DFT results

| crystal | space group | case | method | remark | result |
|---|---|---|---|---|---|
| ZrNiSi(11-20) surface | #186 | film thickness 4.0 Å | DFT (LDA) | - | electronic density of states near the Fermi level (within about 0.2 eV) 0.894 states/eV per atom |
| PoSe3 | #229 | - | DFT-PBEsol | - | atomic volume 25.1 Å^3/atom |
| Ti2Ni | #227 | Nb_Ti (6-fold site), 1 of 16 replaced | PET-OMat-S (machine-learned potential) | - | ΔE_sub 0.59 eV |
| Mg2Zn3Se2Te3 | #160 | - | HISS+SOC | - | electron band mass 0.17 m_e |
| Sc5SbAs3S | #44 | - | MACE-MPA-0 (machine-learned potential) | - | formation energy -1.37 eV/atom |
| palmierite-type Ba3Nb2O8 | #166 | Sb_Nb, 1 of 4 replaced | TPSS | - | computed largest gap near EF 3.777 eV; computed HOMO-LUMO gap 3.777 eV |
| In5AlP5As | #6 | neutral Al_In (site 5 of 5), 24-atom supercell, elemental reference states | r²SCAN+D4 | - | ΔEf -0.62 eV |
| Mg4RhAu2Ag | #166 | - | DFT-HSE06 | - | electronic density of states near the Fermi level (within about 0.4 eV) 0.275 states/eV per atom |
| CaZnGe | #189 | - | DFT-HSE06 | - | computed energy band gap 0.00 eV |
| Ti5Zn2Al | #139 | Nb_Ti (next to 4 Al and 8 Ti), 1 of 20 replaced | MACE-MPA-0 (machine-learned potential) | - | ΔE_sub -0.01 eV |
| V2AlC (vanadium aluminium carbide) | #160 | - | DFT-r2SCAN | - | atomic volume 11.8 Å^3/atom |
| CoPdNi2(1 1 0) surface | #123 | film thickness 3.6 Å | DFT-HSE06 | doubtful: the run may have ended in a false, metastable or unconverged electronic or spin state | electronic density of states near the Fermi level (within about 0.2 eV) 0.214 states/eV per atom; spin polarization near EF -5.64 %; maximum local spin moment 2.333 μ_B |
| IrCo3(11-20) surface | #187 | film thickness 3.9 Å | DFT-r2SCAN | - | electronic density of states near the Fermi level (within about 0.2 eV) 0.950 states/eV per atom; spin polarization near EF -57.53 %; maximum local spin moment 2.179 μ_B |
| BaYNO(1 0 0) surface | #29 | film thickness 7.1 Å | HISS | - | electron affinity (EA) 1.18 eV |
| LaNiO6At | #149 | Ba_La, 1 of 6 replaced | DFT-PBEsol | - | ΔE_sub 2.58 eV |
| Mg6Rh2Pt | #164 | Ir_Pt, 1 of 4 replaced | DFT-r2SCAN | - | cell length a 4.508 Å; unit-cell edge length c 8.500 Å; average distance from the dopant site to its 8 nearest neighbors 2.655 Å; per-atom volume change ΔV/V0 -0.227 % |